First-principles data

DD-PBE0 on HSE06 geometries predicts that Mg on Si's site next to Si on C's site in 4H-SiC (space group P63mc) (4H polytype, charge +3, spin 1/2, on the quasi-cubic site of C and the quasi-cubic site of Si, about Cs symmetry, nucleus: Si with 3 C at 1.83 to 1.91 Å and 1 Mg at 2.37 Å, with the most spin, mean of 2 alike) has an atomic spin population (Voronoi partitioning) of 0.246 electrons.
HSE06 predicts that the hydrogen–titanium complex (Hᵢ–Ti_{Hf}) in ordered Hf₀.₅Zr₀.₅O₂ (space group Pc, No. 7) (polar orthorhombic phase, Hf and Zr in alternate (001) planes, charge -3, spin 1, about C1 symmetry, nucleus: Hf with 7 O at 2.06 to 2.23 Å, 3.47 Å from the atom with the most spin) has an atomic spin population (Voronoi partitioning) of 0.005 electrons and a d contribution to the site's PAW-sphere spin magnetisation of 0.005 electrons.
r2SCAN on HSE06 geometries gives an iridium-on-hafnium substitution in monoclinic hafnia (space group P2₁/c, No. 14) (charge 0, spin 1/2, about C1 symmetry, nucleus: Hf with 7 O at 2.05 to 2.29 Å, 3.35 Å from the atom with the most spin) an atomic spin population (Voronoi partitioning) of 0.001 electrons.
HSE06 predicts that the vacancy–calcium complex (V_{O}–Ca_{Al}) in corundum (aluminum oxide) (charge 0, spin 1/2, about C1 symmetry, nucleus: Al with 5 O at 1.83 to 1.96 Å, with the most spin) has an atomic spin population (Voronoi partitioning) of 0.268 electrons, a PAW-sphere s spin population of the atom of 0.027 electrons, a l = 1 component of the spin population in the atom's PAW sphere of 0.042 electrons and a d contribution to the site's PAW-sphere spin magnetisation of 0.015 electrons.
PBEsol on HSE06 geometries gives the vacancy–hafnium complex (V_{La}–Hf_{La}) in hexagonal lanthana (space group P3̄m1, No. 164) (charge +1, spin 1/2, about C1 symmetry, nucleus: Hf with 6 O at 2.09 to 2.17 Å, part of the defect, 3.99 Å from the atom with the most spin) (remark: a lower, rearranged state exists) an atomic spin population (Voronoi partitioning) of 0.000 electrons.
r2SCAN on HSE06 geometries gives the chromium–indium complex (Crᵢ–In_{Si}) in c-silicon (charge 0, spin 5/2, about C3v symmetry, nucleus: Si with 3 Si at 2.33 to 2.37 Å, 1 In at 2.60 Å and 1 Cr at 2.81 Å, 2.81 Å from the atom with the most spin, mean of 3 alike) an atomic spin population (Voronoi partitioning) of 0.057 electrons.
r2SCAN on HSE06 geometries predicts that Ca on Ga's site next to Fe on Ga's site in beta-Ga2O3 (space group C2/m) (charge +1, spin 3/2, on the Ga site with 6 O at a mean 2.00 Å and the Ga site with 6 O at a mean 2.00 Å, about C1 symmetry, nucleus: Fe with 6 O at 1.74 to 1.96 Å, part of the defect and with the most spin) (remark: the ground state is unsure) has an atomic spin population (Voronoi partitioning) of 2.451 electrons.
DD-PBE0 on HSE06 geometries gives the vacancy–niobium complex (V_{O}–Nb_{Zr}) in monoclinic zirconium dioxide (charge 0, spin 1/2, on the O site with 4 Zr at a mean 2.21 Å, about C1 symmetry, nucleus: Nb with 6 O at 2.04 to 2.26 Å, part of the defect and with the most spin) an atomic spin population (Voronoi partitioning) of 0.775 electrons.
HSE06 predicts that a titanium-on-hafnium substitution in tetragonal hafnium silicate (space group I4₁/amd, No. 141) (charge +1, spin 1/2, about C1 symmetry, nucleus: Hf with 8 O at 2.06 to 2.32 Å, 2.13 Å from the atom with the most spin) has an atomic spin population (Voronoi partitioning) of -0.013 electrons, a PAW-sphere s spin population of the atom of -0.001 electrons, a l = 1 component of the spin population in the atom's PAW sphere of -0.001 electrons and a d contribution to the site's PAW-sphere spin magnetisation of -0.013 electrons.
r2SCAN on HSE06 geometries predicts that the sulfur–oxygen complex (S_{P}–O_{P}) in zinc-blende gallium phosphide (charge +1, spin 1/2, about Cs symmetry, nucleus: P with 4 Ga at 2.35 to 2.37 Å, 2.37 Å from the atom with the most spin, mean of 2 alike) (remark: this charge is never the stable one) has an atomic spin population (Voronoi partitioning) of 0.082 electrons.
HSE06 gives the hafnium–gallium complex (Hf_{Al}–Ga_{Al}) in wurtzite aluminum nitride (space group P6₃mc, No. 186) (charge 0, spin 1/2, about C1 symmetry, nucleus: Hf with 5 N at 2.02 to 2.94 Å, part of the defect and with the most spin) an atomic spin population (Voronoi partitioning) of 0.324 electrons, a PAW-sphere s spin population of the atom of 0.004 electrons, a l = 1 component of the spin population in the atom's PAW sphere of 0.015 electrons and a d contribution to the site's PAW-sphere spin magnetisation of 0.185 electrons.